DFT results

At the PBE+D3(BJ) level, a 2D sheet of hafnium niobium sulfide HfNb3S8 in No. 164 (1-layer-thick film) shows a mean nearest-neighbour distance of 2.483 Å, a thickness t measured between outermost atomic centres of 3.072 Å and an a-axis length of 6.796 Å.

At the DFT-PBE level, Ti2SnN3Br(110) surface in No. 123 (slab thickness = 10.8 Å) shows a calculated energy gap of 0.00 eV.